DFT results

TiCo2Ge (Fm-3m)
functional: DFT-LDA
density of electronic states g(E) within roughly 0.2 eV on either side of the Fermi level: 0.904 states/eV per atom
mean magnitude of the group velocity on the Fermi surface: 1.869 10⁵ m/s
spin polarisation near the Fermi level: -16.27 %
maximum local spin moment: 0.712 μB

rhombohedral BaCa2O8Ta2 (R3m)
functional: MS-B86bl
calculated VBM–CBM gap: 4.55 eV

trigonal Ca2F2S (P-3m1), +3% shear strain between [0001] and [1-100]
functional: AM05
frequency of the lowest Γ-point optical mode (negative values denote imaginary frequencies): 150.9 1/cm

tetragonal AlNb2 (I4/mmm)
functional: PBEsol+SOC
frequency of the lowest Γ-point optical mode (negative values denote imaginary frequencies): 179.2 1/cm

tetragonal ordered Sr0.5Ca0.5O (I41/amd)
functional: GGA-PBEsol
frequency of the lowest Γ-point optical mode (negative values denote imaginary frequencies): 141.2 1/cm
lattice thermal conductivity (κ_xx + κ_yy + κ_zz)/3 at room temperature: 6.357 W m-1 K-1
lattice thermal conductivity κ_⊥ (normal to c) at room temperature: 6.331 W m-1 K-1
lattice thermal conductivity in the c direction at room temperature: 6.410 W m-1 K-1
average lattice thermal conductivity of the isotopically pure crystal at room temperature: 6.373 W m-1 K-1
mean clamped-ion dielectric constant: 3.877

Ta4SnC2P (P-6m2)
functional: HSE
V/N: 14.5 Å3/atom

SrKTlO2 (C2/m)
functional: HLE16
calculated VBM–CBM gap: 2.89 eV

trigonal CaGa2Ni2Sc (P-3m1)
functional: HISS
frequency of the lowest Γ-point optical mode (negative values denote imaginary frequencies): 93.29 1/cm

orthorhombic ordered HfBr2.5Cl0.5 (Amm2)
functional: DFT-LDA
calculated VBM–CBM gap: 0.00 eV

cubic IrPTe (P213)
functional: GGA-PBEsol
m_h* (harmonic average over directions): 0.343 m0
isotropic shear modulus μ (Hill approximation): 107.2 GPa
polycrystalline Young's modulus (Hill): 267.0 GPa
single-crystal elastic constant C11: 363.2 GPa
single-crystal elastic constant C12: 80.36 GPa
single-crystal elastic constant C44: 88.97 GPa

Heusler AlNi2Ta, +0.5% biaxial strain in the (001) plane
functional: PET-MAD-S 1.6 (machine-learned potential)
frequency of the lowest Γ-point optical mode (negative values denote imaginary frequencies): 118.3 1/cm

orthorhombic Ca3Cu2O5 (Immm)
functional: AM05
formation enthalpy: -2.08 eV/atom